Sr2Mo6O(OH)2S5 (P21/m)
functional: DFT-PBEsol
net magnetization: 0.00 μB/atom

La (P4₁32)
functional: r²SCAN+rVV10
net magnetization: 0.14 μB/atom

UW₇Sb₁₆O₄₈ (P1)
functional: r²SCANh
net magnetization: 0.00 μB/atom

Ni₆HgIn (P6̄m2)
functional: r²SCAN+rVV10
net magnetization: 0.30 μB/atom

NbSe (I4₁md)
functional: r²SCAN+rVV10
net magnetization: 0.00 μB/atom

Cs₂Ni₅Al₂V₂O₁₄ (P1̄)
functional: r²SCAN+U+rVV10
net magnetization: 0.00 μB/atom

K₄Sc₁₄S₂₁ (C2/m)
functional: DFT-PBEsol
net magnetization: 0.00 μB/atom

CsLa4Ni9ZnGe10 (Cc)
functional: DFT-r2SCAN
net magnetization: 0.00 μB/atom

Rh7PdZn6Te (P3m1)
functional: DFT-r2SCAN
remark: the magnetic order is undecided
net magnetization: 0.00 μB/atom

HfZrBeGe₃Se (P4/nmm)
functional: DFT-r2SCAN
net magnetization: 0.00 μB/atom

Rb₇Bi₄Hf₃TaO₁₈ (Pm)
functional: DFT-r2SCAN
net magnetization: 0.00 μB/atom

BiNi₂O₂(PO₄) (Cmcm)
functional: r²SCAN+U
net magnetization: 0.00 μB/atom